| Formula | System | Theory | Remark | Result |
|---|---|---|---|---|
| a-In-Zn-O (cation ratio In:Zn = 2:1) | 13 non-hydroxyl O atoms (those within 4 Å of the defect) at interstitial H (charge +1; as a hydroxyl; nearest metals Zn at 2.4 Å, In at 2.6 Å, In at 2.8 Å, In at 2.9 Å and In at 3.0 Å) | r²SCAN | not checked against measurements; a learned potential made the glass; the structure isn't a minimum in HSE06; without the cell's charged background, about 0.2 eV higher per unit of positive charge | average O 1s XPS binding-energy shift (initial-state approximation, referenced to the same atoms without the defect) 0.07 eV |
| amorphous In-Ga-Zn oxide (In:Ga:Zn = 2:1:3) | 11 non-hydroxyl O atoms (those within 4 Å of the defect) at interstitial H (charge +1; as a hydroxyl; nearest metals In at 2.4 Å, Zn at 2.4 Å, Zn at 2.5 Å, Zn at 2.6 Å and Zn at 2.7 Å) | r²SCAN | not checked against measurements; a learned potential made the glass; without the cell's charged background, about 0.2 eV higher per unit of positive charge | average O 1s XPS binding-energy shift (initial-state approximation, referenced to the same atoms without the defect) 0.06 eV |
| amorphous mixed oxide of indium, gallium and zinc in the atomic proportions 10:1:1 | 11 non-hydroxyl O atoms (those within 4 Å of the defect) at interstitial H (charge +1; as a hydroxyl; nearest metals Zn at 2.5 Å, In at 2.7 Å, In at 2.8 Å, In at 2.8 Å and In at 3.4 Å) | r²SCAN | not checked against measurements; a learned potential made the glass; without the cell's charged background, about 0.2 eV higher per unit of positive charge | average O 1s XPS binding-energy shift (initial-state approximation, referenced to the same atoms without the defect) 0.04 eV |
| amorphous mixed oxide of indium, gallium and zinc in the atomic proportions 3:1:1 | 10 non-hydroxyl O atoms (those within 4 Å of the defect) at interstitial H (charge -1; as a hydroxyl; nearest metals Ga at 2.6 Å, Ga at 2.7 Å, In at 2.7 Å, In at 2.8 Å and In at 3.2 Å) | r²SCAN | not checked against measurements; a learned potential made the glass; metals trap two of the electrons, and in HSE06 such forms are almost never as stable as charge +1; without the cell's charged background, about 0.2 eV higher per unit of positive charge | average O 1s XPS binding-energy shift (initial-state approximation, referenced to the same atoms without the defect) -0.17 eV |
| a-In-Ga-O (cation ratio In:Ga = 3:1) | 13 O atoms (those within 4 Å of the defect) at an O vacancy holding one H (charge +1; as H on metal; the missing O was bonded to 4 In; nearest metals In at 1.9 Å, In at 2.3 Å, In at 2.6 Å, In at 2.8 Å and In at 3.3 Å) | r²SCAN | not checked against measurements; a learned potential made the glass; without the cell's charged background, about 0.2 eV higher per unit of positive charge | average O 1s XPS binding-energy shift (initial-state approximation, referenced to the same atoms without the defect) 0.08 eV |
| a-In-Ga-O (cation ratio In:Ga = 1:2) | 108 O atoms, sample 7, generated by quenching, no defect introduced | r²SCAN | not checked against measurements; a learned potential made the glass | initial-state ΔBE(O 1s), avg. of the 17 atoms bonded to 3 Ga vs. avg. of all O 0.08 eV; average initial-state O 1s binding energy shift of the 18 atoms bonded to 2 In and 1 Ga, relative to the average over all O atoms -0.31 eV; average initial-state O 1s binding energy shift of the 10 atoms bonded to 2 In and 2 Ga, relative to the average over all O atoms 0.15 eV; average initial-state O 1s binding energy shift of the 7 atoms bonded to 3 In and 1 Ga, relative to the average over all O atoms 0.06 eV; average initial-state O 1s binding energy shift of the 45 atoms bonded to 1 In and 2 Ga, relative to the average over all O atoms 0.02 eV; average initial-state O 1s binding energy shift of the 6 atoms bonded to 1 In and 3 Ga, relative to the average over all O atoms 0.36 eV |
| a-Ga-Zn-O (cation ratio Ga:Zn = 1:2) | 12 O atoms (those within 4 Å of the defect) at an O vacancy (charge +2; the missing O was bonded to 4 Zn; nearest metals Zn at 2.4 Å, Zn at 2.5 Å, Zn at 2.7 Å, Zn at 2.8 Å and Zn at 3.2 Å) | r²SCAN | not checked against measurements; a learned potential made the glass; without the cell's charged background, about 0.2 eV higher per unit of positive charge | average O 1s XPS binding-energy shift (initial-state approximation, referenced to the same atoms without the defect) 0.13 eV |
| Ga2O3 with an amorphous structure | 13 non-hydroxyl O atoms (those within 4 Å of the defect) at interstitial H (charge +1; as a hydroxyl; nearest metals Ga at 2.4 Å, Ga at 2.4 Å, Ga at 2.5 Å, Ga at 2.5 Å and Ga at 2.6 Å) | r²SCAN | not checked against measurements; a learned potential made the glass; without the cell's charged background, about 0.2 eV higher per unit of positive charge | average O 1s XPS binding-energy shift (initial-state approximation, referenced to the same atoms without the defect) 0.26 eV |
| amorphous mixed oxide of indium, gallium and zinc in the atomic proportions 2:1:2 | 15 O atoms (those within 4 Å of the defect) at an O vacancy with one H 2.3 Å away (charge -1; as H on metal; the missing O was bonded to 2 In and 1 Zn; the metals nearest to the vacant site are In at 1.6 Å, In at 1.8 Å, Zn at 2.3 Å, Zn at 2.8 Å and Zn at 3.3 Å) | r²SCAN | not checked against measurements; a learned potential made the glass; metals trap two of the electrons, and in HSE06 such forms are almost never as stable as charge +1; without the cell's charged background, about 0.2 eV higher per unit of positive charge | average O 1s XPS binding-energy shift (initial-state approximation, referenced to the same atoms without the defect) -0.08 eV |
| a-Ga-Zn-O (cation ratio Ga:Zn = 5:1) | 13 O atoms (those within 4 Å of the defect) at an O vacancy (charge +2; the missing O was bonded to 2 Ga and 1 Zn; nearest metals Ga at 2.1 Å, Ga at 2.5 Å, Zn at 2.6 Å, Ga at 2.9 Å and Ga at 3.3 Å) | r²SCAN | not checked against measurements; a learned potential made the glass; includes a lasting rearrangement of the glass; without the cell's charged background, about 0.2 eV higher per unit of positive charge | average O 1s XPS binding-energy shift (initial-state approximation, referenced to the same atoms without the defect) 0.03 eV |
| a-In-Zn-O (cation ratio In:Zn = 1:2) | 13 O atoms (those within 4 Å of the defect) at an O vacancy (charge 0; the missing O was bonded to 2 In and 2 Zn; nearest metals In at 1.7 Å, Zn at 2.1 Å, Zn at 2.4 Å, In at 2.6 Å and Zn at 3.2 Å) | r²SCAN | not checked against measurements; a learned potential made the glass; it may ionize in a larger cell | average O 1s XPS binding-energy shift (initial-state approximation, referenced to the same atoms without the defect) 0.06 eV |
| amorphous mixed oxide of indium, gallium and zinc in the atomic proportions 5:1:6 | 12 O atoms (those within 4 Å of the defect) at an O vacancy (charge 0; the missing O was bonded to 1 In and 3 Zn; nearest metals In at 1.8 Å, Zn at 1.9 Å, Zn at 2.1 Å, Zn at 2.7 Å and Zn at 3.7 Å) | r²SCAN | not checked against measurements; a learned potential made the glass | average O 1s XPS binding-energy shift (initial-state approximation, referenced to the same atoms without the defect) 0.05 eV |